With r2SCAN on HSE06 geometries, we obtain for a sulfur–sulfur defect pair (SSi–SSi) in Si (charge +1, spin 1/2, about D3d symmetry, nucleus: Si with 1 S at 2.30 Å and 3 Si at 2.33 to 2.36 Å, with the most spin, mean of 6 alike) (remark: probably depends on the cell's size; sensitive to the k-mesh; the isotropic part lacks core polarization) an isotropic part of the ²⁹Si hyperfine tensor of -19.6 MHz and an A_dip(²⁹Si) (A∥ = A_iso + 2A_dip) of -5.09 MHz.
With r2SCAN on HSE06 geometries, we obtain for As on Si's site next to vanadium (V, which isn't a vacancy) on Si's site in 4H-SiC (P63mc) (4H polytype, charge +1, spin 1/2, on the hexagonal site of Si and the quasi-cubic site of Si, about Cs symmetry, nucleus: Si with 4 C at 1.87 to 1.90 Å, 3.04 Å from the atom with the most spin) (remark: the isotropic part lacks core polarization) an isotropic part of the ²⁹Si hyperfine tensor of -47.2 MHz and an A_dip(²⁹Si) (A∥ = A_iso + 2A_dip) of -2.61 MHz.